DFT results

MoRu₂Ni (No. 187), at 6 gigapascals; HSEsol; computed band gap: 0.0 eV
Zr3S2Te4 (P3m1); HSE; computed band gap: 0.0 eV
Cd₃Zn₂S₄Se (No. 160), -1.5% strain applied along the [112̄0] axis; HSE; computed band gap: 1.7 eV
Lu₃InGaN₅ (No. 44); HSE; computed band gap: 2.3 eV
Ag₂ZnSnTe₄ (No. 82); B3LYP; computed band gap: 1.0 eV
CoPt₅Ni₂ (No. 139); N12; computed band gap: 0.0 eV
SnSi7 (P3m1), +3.6% biaxial strain in the (0001) plane, other dimensions held; HSE (remark: doubtful); computed band gap: 0.3 eV
FeIr₇ (No. 225), at 15 gigapascals; HSE (remark: not the ground state); computed band gap: 0.0 eV
Ba₂PbGeO₆ (No. 4); evGW0@PBEsol; computed band gap: 3.5 eV
TaMn₄Ru (No. 216), biaxial ε∥ = +2%, (111) plane; HISS; computed band gap: 0.0 eV
RbLiTeBr₆ (No. 149), at the lattice parameters of RbLiTeCl₆; HSE; computed band gap: 3.2 eV
BaSnTe (No. 187); DFT-LDA (remark: doubtful: it relaxed to a cell whose proportions differ from the given one's by over 8%); computed band gap: 0.0 eV
Ag₂HSeI (No. 11), at the lattice parameters of K₂HSeI; TASK (remark: doubtful: a control may not isolate what it is meant to, or may not be quite as described); computed band gap: 2.3 eV
AlBN₂ (No. 156); SCAN+rVV10; computed band gap: 4.8 eV
CsRb₂AsF₆ (No. 146); revTPSS; computed band gap: 5.0 eV
HgMoO₄ (No. 15), +0.8% strain applied along the [100] axis; r2SCAN0; computed band gap: 4.5 eV